Simulation summary

HgZn3Se4 [Pmn21], (120) surface; r2SCAN+rVV10; surface energy γ 0.4 J/m²
(111)-oriented In5Bi3 surface [I4/mcm, no. 140]; r2SCAN+rVV10; surface energy γ 0.5 J/m²
CuAlCl4 (cuprous aluminum tetrachloride) [P-42c, no. 112], (110) face; r2SCAN+rVV10; surface energy γ 0.3 J/m²
(100)-oriented Nd3InS6 surface [Pnnm, no. 58]; r2SCAN+rVV10; surface energy γ 0.9 J/m²
(111)-oriented ZrAuIn surface [F-43m, no. 216]; r2SCAN+rVV10 (remark: may be polar); surface energy γ 1.7 J/m²
(103)-oriented Fe4CoAl5 surface [P4/mmm, no. 123]; r²SCAN; surface energy γ 1.9 J/m²
(0001)-oriented Ge2Te3 surface [R-3m, no. 166]; r2SCAN+rVV10; surface energy γ 0.2 J/m²
(001)-oriented tetragonal lead titanate surface [P4mm, no. 99]; GGA-PBEsol (remark: perhaps lowered by a distortion); surface energy γ 2.4 J/m²
(20-23)-oriented MoSn2 surface [P6222, no. 180]; r2SCAN+rVV10; surface energy γ 1.4 J/m²
ScAlO3 (scandium aluminate) [R-3, no. 148], (01-12) face; r²SCAN; surface energy γ 1.5 J/m²
(031)-oriented Tm2CdIn5 surface [Pbam, no. 55]; r²SCAN; surface energy γ 0.9 J/m²
Nb4Pd5 [I4/mmm], (411) surface; r²SCAN; surface energy γ 2.0 J/m²
(10-10)-oriented Ag3BiMg2O6 surface [R-3c, no. 167]; r²SCAN; surface energy γ 1.1 J/m²
CsLi6NbO6 [R-3m], (10-11) surface; r²SCAN; surface energy γ 0.5 J/m²
(131)-oriented ScTi5N6 surface [C2/m, no. 12]; r²SCAN; surface energy γ 1.5 J/m²
(211)-oriented tetragonal pentatantalum trisilicide surface; r²SCAN; surface energy γ 2.5 J/m²
(010)-oriented ordered Mg0.75Zn0.25O surface [Pmn21, no. 31]; r2SCAN+rVV10; surface energy γ 1.5 J/m²
(0001)-oriented Ta3MnFe8 surface [R3m, no. 160]; r²SCAN; surface energy γ 2.6 J/m²
Ag2ZnGeS4 [I-42m], (001) surface; r2SCAN+rVV10; surface energy γ 0.6 J/m²
(112)-oriented HoFeCo surface [Imma, no. 74]; r²SCAN; surface energy γ 1.8 J/m²
(100)-oriented SnGe2O6 surface [C2/c, no. 15]; r2SCAN+rVV10; surface energy γ 1.0 J/m²
(001)-oriented ScHfSb surface [P4/nmm, no. 129]; r²SCAN; surface energy γ 0.8 J/m²
(100)-oriented ZnInGaTe4 surface [I-4, no. 82]; r2SCAN+rVV10; surface energy γ 0.5 J/m²
Zr3GeO8 [I-42m], (112) surface; r²SCAN; surface energy γ 1.5 J/m²
(310)-oriented cubic perovskite BaNbO3 surface [Pm-3m, no. 221]; r²SCAN; surface energy γ 1.5 J/m²
sinoite (disilicon dinitride oxide), (110) face; r²SCAN; surface energy γ 2.0 J/m²
(100)-oriented orthorhombic yttrium nickelate perovskite surface; r²SCAN; surface energy γ 1.6 J/m²
Sc2S [P4/nmm], (110) surface; r²SCAN; surface energy γ 0.9 J/m²
(111)-oriented YPb3 surface [Pm-3m, no. 221]; r²SCAN; surface energy γ 0.4 J/m²
(110)-oriented LiAgGa2Te4 surface [I-4, no. 82]; r²SCAN; surface energy γ 0.3 J/m²
(302)-oriented BaSm2O4 surface [Pnma, no. 62]; r²SCAN; surface energy γ 1.0 J/m²
MgAlCrO4 [Imma], (211) surface; r2SCAN+U (remark: may be polar); surface energy γ 2.0 J/m²